Simulation summary

Q: What does r2SCAN+rVV10 give for the reaction Ga* + 3 F* + 2 Zn(C2H5)2(g) → Ga vacancy + GaF(C2H5)2(g) + 2 ZnF(C2H5)(g) at a top Ga atom (originally bonded to 6 F) on sixfold-coordinated site on GaF3(01-12) (2.01 nm² cell) (remark: this method missed its lab check on which materials etch)?
A: The overall ΔE per removed atom is 3.78 eV.

Task: estimate the r2SCAN molecular dynamics result for one impact of a neutral 35 eV Ar atom on (100) face of TiN with no adsorbed species (incident along the normal, on a line that passes 1.08 Å from N at the top and 1.12 Å from Ti 0.2 Å below the top, slab at 0 K, depths below the host's highest atom, negative above it) (remark: one trajectory, not a mean).
Answer: depth of the projectile at t = 1 fs -3.92 Å, depth of the projectile at t = 6 fs -3.27 Å, depth of the projectile at t = 11 fs -2.62 Å, depth of the projectile at t = 16 fs -1.97 Å, depth of the projectile at t = 21.4 fs -1.33 Å and depth of the projectile at t = 26.6 fs -0.83 Å

Task: estimate the hybrid DFT (HSE06) result for a boron-on-aluminum substitution next to an yttrium-on-aluminum substitution (BAl–YAl) in wurtzite AlN in P6_3mc (charge -1, spin 1/2, about Cs symmetry, nucleus: Al with 4 N at 1.85 to 1.90 Å, 4.6 Å from the atom with the most spin) (remark: rough, as it's sensitive to the k-mesh; the isotropic part lacks core polarization).
Answer: isotropic ²⁷Al HFCC 12.2 MHz and b(²⁷Al) = (A_∥ − A_iso)/2 0.84 MHz

Task: estimate the optB86b-vdW on r2SCAN geometries result for vacancy-assisted iron migration in cubic Mo3Si in Pm-3n (on Mo's site, paired with a vacancy of Mo) (remark: not checked against measurements; an upper bound; activation energies built on it missed their lab check).
Answer: migration energy for three-dimensional diffusion 2.17 eV and highest saddle-point energy for solute jumps, relative to the most stable solute–vacancy pair 1.61 eV

Q: What does r2SCAN ΔSCF on r2SCAN+rVV10 geometries give for a Si atom (bonded to 3 I, and to O of the surface) of intact adsorbed SiI4 on HfO2(-111) (monoclinic, hydroxylated, 2.3 terminal OH nm⁻² + 2.3 bridging OH nm⁻²) (coverage 0.76 per nm²) (remark: its lab check passed, but had no case like this; partly dissociated, with a bond stretched by over 18%; at best metastable, as a reacted form is lower)?
A: The BE(Si 2p3/2) relative to E_vac of the surface prior to adsorption (single-line experimental calibration) is 107.79 eV.

Task: estimate the DFT (r2SCAN) result for Mg/Hf co-doped rocksalt AlN with 12.5% Mg and 12.5% Hf on the cation sites (stress-free, one quasi-random Al36Mg6Hf6N48 cell) (remark: the same calculation in r2SCAN+rVV10 missed its lab check).
Answer: energy above the wurtzite phase 183.2 meV per formula unit

Q: What does r2SCAN+rVV10 give for the band of the O-C stretch of CH2 bonded to C and O (mixed with the rock of CH3 bonded to C; the 2nd highest in wavenumber of 3 such; one mode per cell) at the reacting site after the step O-H* + Hf(OEt)4 → O-Hf(OEt)3* + EtOH on α-cristobalite SiO2(101) with 4.9 single silanols per nm² (1.6 nm² cell) (remark: the product may have lower forms)?
A: The bond length averaged over the stretching bonds is 1.415 Å, the bond-projected interatomic force constant in Cartesian coordinates is 19.6 eV/Å² and the portion of the band attributable to the stated motion is 42 %.

Q: What does DFT (r2SCAN) give for an O atom (bonded to 2 In and 1 Ga; 2.84 Å from the defect) at interstitial H (charge -1; as H on metal; nearest metals Zn at 1.7 Å, In at 1.8 Å, Ga at 2.8 Å, In at 3.3 Å and In at 3.4 Å) in amorphous 4:1:1 indium-gallium-zinc oxide (remark: such values missed their lab check; a learned potential made the glass; usually not the lowest form at this charge)?
A: The ¹⁷O quadrupole coupling C_Q (eQV_zz/h) is 4.67 MHz and the quadrupolar asymmetry is 0.66.

Q: What does PBEsol at r2SCAN's lattice give for Mo on In's site next to interstitial O in bixbyite In2O3 in Ia-3 (charge 0, C1 symmetry)?
A: The O–Mo bond length at the defect is 1.811 Å.

Q: What does HSE06 on r2SCAN geometries give for an O atom (bonded to 2 In and 1 Ga; 2.86 Å from the defect) at an O vacancy (charge 0; the missing O was bonded to 4 In; nearest metals In at 1.7 Å, In at 2.3 Å, In at 2.6 Å, In at 2.7 Å and Ga at 2.9 Å) in a-In-Ga-O (cation ratio In:Ga = 3:1) (remark: such values missed their lab check; a learned potential made the glass; it may ionize in a larger cell)?
A: The ¹⁷O quadrupole coupling C_Q (eQV_zz/h) is 6.08 MHz.

Task: estimate the r2SCAN on HSE06 geometries result for an osmium-on-silicon substitution (OsSi) in β-Si3N4 (charge +2, spin 1, about Cs symmetry, nucleus: N with 2 Si at 1.76 to 1.79 Å and 1 Os at 1.86 Å, 1.86 Å from the atom with the most spin, mean of 2 alike) (remark: the ground state is unsure; the sign means little, as η is near 1).
Answer: ¹⁴N nuclear quadrupole coupling constant -1.75 MHz

Task: estimate the hybrid DFT (HSE06) result for a calcium-on-gallium substitution next to a manganese-on-gallium substitution (CaGa–MnGa) in wurtzite GaN (charge 0, spin 3/2, about Cs symmetry, nucleus: Mn with 4 N at 1.77 to 1.93 Å, part of the defect and with the most spin) (remark: not checked against measurements).
Answer: ⁵⁵Mn quadrupole coupling constant C_Q 73.5 MHz and η_EFG 0.88